Crystal	Case	Theory	Remark	Result
p(2×2) asymmetric-dimer reconstruction of clean Si(100)	surface Si atom (bonded to 2 Si, and to O of the adsorbate; 0.3 Å below the adsorbate-free surface's top heavy atom; one of 2 alike) beside reacted RuO4 (inserted into a surface Si-Si bond), adsorbed at an areal density of 0.85/nm²	r2SCAN on r2SCAN+rVV10 geometries	other products may be lower	Bader charge of Si (ground state) 0.96 e; Bader charge of Si (with the core hole, counting its charge) 0.17 e
hydroxylated monoclinic ZrO2(-111) surface (4.5 bridging OH/nm²)	Cl atom (bonded to Al, and to Zr of the surface; accepting an H bond from O) of intact adsorbed AlMe2Cl, adsorbed at an areal density of 0.75/nm²	r2SCAN+rVV10	partly dissociated, with a bond stretched by over 18%; a bond of the surface opens	bond length Cl-Al 2.61 Å; bond length Cl-Zr (to the surface) 2.74 Å; hydrogen-bond length from H to its acceptor (accepted from O) 2.26 Å; height above the adsorbate-free surface's top heavy atom 1.1 Å
F adatom on Si-terminated tetragonal WSi2(112) at an initial O coverage of 12.1 nm⁻²	1.24 nm² of surface per periodic cell	optB88-vdW//rev-vdW-DF2	the same calculation in rev-vdW-DF2 missed its lab check on clean surfaces; the surface itself rearranges; the layer rearranges into a higher form than its reference, and a lower one may exist; may include a further rebuilding of the surface	adsorption energy (negative if bound) -5.62 eV; change in adsorption energy from the clean surface (positive if weaker) 0.02 eV
amorphous GaZnO_x (Ga/Zn = 5/1)	Ga atom (with a share of the trapped electrons; neighbours O at 1.89, 1.98 and 2.00 Å; nearest metal Zn at 2.54 Å; 2.34 Å from the defect) at interstitial H (charge -1; as a hydroxyl; nearest metals Zn at 2.3 Å, Ga at 2.3 Å, Ga at 2.4 Å, Ga at 2.7 Å and Ga at 3.0 Å)	r2SCAN ΔSCF	not checked against measurements; a learned potential made the glass; metals trap two of the electrons; includes a lasting rearrangement of the glass; without the cell's charged background, about 0.2 eV higher per unit of positive charge	core-level Ga 2p binding-energy shift (relative to its element's mean in the defect-free film) -0.61 eV